r2SCAN+rVV10 gives the reaction Si-N + HBr → Si-Br + H-N of one molecule with one Si-N bond in non-crystalline Si2N2O (at one 1.73 Å bond picked for a low transition state, with the attacked Si bonded to 1 O and 3 N, and the leaving N to 3 Si at angles of 93° and 156° to the bond, before the molecule comes) (remark: a learned potential made the glass) a Bader atomic charge Q of the attacked silicon centre of 3.10 e and a Bader charge q(N) of the leaving atom of -2.31 e.